HfTi2Se4 in Pnnm by r2SCAN with spin-orbit coupling => signed inversion gap at the r2SCAN level (positive if normal, negative if inverted) -0.55 eV
orthorhombic TcAs3 in Pnma, #62 by HSE06 hybrid DFT => heat of formation -0.3 eV atom⁻¹